compound; symmetry; experimental value; method; result
tetragonal gold monochloride; I4_1/amd, No. 141; density = 7.57 g/cm³, cohesive energy = 129.2 kcal/mol (298 K); r²SCAN; "crystal density 7.46 g/cm³; cohesive energy of the solid 2.68 eV atom⁻¹"
trigonal sodium lutetium fluoride; P-3, No. 147; -; r²SCAN; "crystal density 6.55 g/cm³; E_hull (compound itself excluded from the hull) 6 meV atom⁻¹; cohesive energy of the solid 5.43 eV atom⁻¹"
rhombohedral LiMgB2 (lithium magnesium boride); R3m, No. 160; -; r²SCAN; "crystal density 1.79 g/cm³; E_hull (compound itself excluded from the hull) 67 meV atom⁻¹; cohesive energy of the solid 4.04 eV atom⁻¹; N(E_F) 0.30 per eV per atom"
trigonal Br1 Ga1 Hf3 In1 N3 Se1; P-3, No. 147; -; r²SCAN+rVV10; "crystal density 8.57 g/cm³; E_hull (compound itself excluded from the hull) 42 meV atom⁻¹; cohesive energy of the solid 5.95 eV atom⁻¹; N(E_F) 0.11 per eV per atom"